Task: estimate the mBJ result for Zn₃Si₂GeN₆ (P31m) (-0.8% uniaxial strain along [11-20]).
Answer: theoretical minimum vertical band gap 0.591 eV